With DFT (PBEsol), we obtain for Mg4STe3 (Cm) (biaxial ε_∥ = +2%, (001) plane) (remark: without LO-TO splitting) a highest-frequency Γ mode without LO–TO splitting of 316 1/cm.
With DFT (r2SCAN), we obtain for Ba2CuO3 (Immm) (+0.5% [001] uniaxial strain) a maximum distance from Cu to its first-shell neighbors of 2.055 Å and a mean transverse normal strain of -0.167 %.
Calculations on Pb3ZnTe4 (C2/m) (on the lattice of Pb3CdTe4) with hybrid DFT (HSE06) yield a calculated lowest direct bandgap of 1.196 eV.
With r²SCAN+D3(BJ)-ATM, we obtain for Zr3Pd2PtZn3In3 (Imm2) (remark: doubtful: it includes the strain energy of another functional's geometry) an alloy formation enthalpy from the F-43m parent compounds ZrPtZnIn and ZrPdZnIn of -1.689 meV per atom.